Computed values

With PBEsol, we obtain for a Mn-for-Fe substitution in FeRhPdZn intermetallic (space group F-43m) (1 out of 8) a substitution energy of -0.39 eV.
Calculations on a P-for-Si substitution (site 4 of 4) in WSi4C5 (space group R3m) (1 out of 16) with PET-MAD-S 1.6 (machine-learned potential) (remark: doubtful: the cells may differ in a second way, such as a distortion that only some of them made, so their differences needn't come from the stated change) yield a substitution energy of 0.59 eV.